- α-Ga2O3 (space group R-3c), interstitial Pd: HSE06 hybrid DFT minimum Pd–O interatomic distance in charge state +3 1.99 Å, minimum Pd–O interatomic distance in charge state +2 2.13 Å, minimum Pd–O interatomic distance in charge state +1 2.16 Å, minimum Pd–O interatomic distance in charge state 0 2.05 Å
- ferroelectric LiNbO3 (space group R3c), Pd on Nb's site: DD-RSH-CAM minimum Pd–O interatomic distance in charge state +5 1.87 Å, palladium displacement from the lattice site in the +5 charge state 0.69 Å, minimum Pd–O interatomic distance in charge state +4 1.87 Å, palladium displacement from the lattice site in the +4 charge state 0.68 Å, minimum Pd–O interatomic distance in charge state +2 1.94 Å, palladium displacement from the lattice site in the +2 charge state 0.29 Å
- MgZnO₂ (space group Pmc2₁, #26), Pd_Zn, an ordered alloy: r2SCAN meta-GGA minimum Pd–O interatomic distance in charge state +2 2.03 Å, palladium displacement from the lattice site in the +2 charge state 0.28 Å, minimum Pd–O interatomic distance in charge state 0 2.15 Å, palladium displacement from the lattice site in the 0 charge state 0.20 Å, minimum Pd–O interatomic distance in charge state -1 2.10 Å, palladium displacement from the lattice site in the -1 charge state 0.60 Å